DFT results

IF5 in Cmc21, at 3 GPa; evGW0@PBEsol; computed band gap: 8.37 eV
Cu2CdSiS4 in Pmn21, +1.5% biaxial strain in the (010) plane; HSE06 hybrid DFT; computed band gap: 2.25 eV; vs expt.: unstrained Cu2CdSiS4 (wurtz-stannite, Pmn21): band gap = 2.45 eV (300 K, indirect)
Ta2PdNiSi4 in Pm; HSE06 hybrid DFT; computed band gap: 0.00 eV
tetragonal Hf$_{5}$Zn$_{3}$ in P4/mmm; HSE06 hybrid DFT; computed band gap: 0.00 eV
triclinic C$_{16}$H$_{22}$Br$_{6}$F$_{2}$As$_{2}$Sn in P$\bar{1}$; HSE06+D3(BJ); computed band gap: 3.06 eV
antiperovskite Ba$_{3}$SnO; HSE06 hybrid DFT; computed band gap: 0.00 eV
hexagonal Hf$_{4}$C$_{2}$AsSe in P$\bar{6}$m2, (0001)-plane biaxial strain: -1.5%; r2SCAN meta-GGA; computed band gap: 0.00 eV
stannite Cu$_{2}$HgGeS$_{4}$ in I$\bar{4}$2m, (110)-plane biaxial strain: -2%; HISS; computed band gap: 1.61 eV; vs expt.: unstrained Cu2HgGeS4 (high-temperature orthorhombic, Pmn21): band gap = 1.6 eV
tetragonal Ir$_{5}$CoAl$_{4}$ in P4/mmm, (001)-plane biaxial strain: +0.5%; DFT (PBEsol); computed band gap: 0.00 eV
rhombohedral Li$_{7}$TaO$_{6}$ in R3; r2SCAN meta-GGA; computed band gap: 4.98 eV
tetragonal WCo$_{3}$Si$_{5}$ in I$\bar{4}$m2, (001)-plane biaxial strain: +1.6%; HSE06 hybrid DFT; computed band gap: 0.00 eV
monoclinic Ba$_{2}$La$_{2}$O$_{5}$ in P2$_{1}$/c; r2SCAN meta-GGA; computed band gap: 4.33 eV
tetragonal Co$_{2}$PdSi$_{2}$ in P4/mbm; HSE06 hybrid DFT; computed band gap: 0.00 eV
hexagonal NbAl$_{2}$ in P6$_{4}$22; HSE06 hybrid DFT; computed band gap: 0.00 eV
orthorhombic Zr$_{3}$Nb$_{3}$Ir$_{2}$ in Pmm2; MS-PBEl; computed band gap: 0.00 eV
rhombohedral BaPbCl in R$\bar{3}$m; r2SCAN meta-GGA; computed band gap: 0.00 eV
cubic Pt$_{7}$Cu in Fm$\bar{3}$m; rMS-RPBEl; computed band gap: 0.00 eV
rhombohedral K$_{2}$BaSnI$_{6}$ in R3, 2 GPa; SCAN0; computed band gap: 4.45 eV
monoclinic Sr$_{2}$HfPtO$_{6}$ in C2/m, 20 GPa; HSE03; computed band gap: 3.56 eV
orthorhombic PbSn$_{2}$Se$_{3}$ in Immm, ε$_{biax}$ = +2.25% in the (001) plane, all other strains zero; r2SCANh; computed band gap: 0.26 eV
P2-NaCoO$_{2}$ in P6$_{3}$/mmc, shear strain of +3% between the [1$\bar{1}$00] and [0001] directions; HSE06 hybrid DFT (remark: doubtful: two programs disagree under PBEsol); computed band gap: 4.03 eV
tetragonal Ag$_{5}$Li$_{3}$ in P4/mmm, (110)-plane biaxial strain: -1%; HSE06 hybrid DFT; computed band gap: 0.00 eV
MgCdSSe in R3m, on the lattice of MgZnSSe; r2SCAN meta-GGA; computed band gap: 2.00 eV
stannite BeCu$_{2}$SnS$_{4}$; B3LYP; computed band gap: 1.47 eV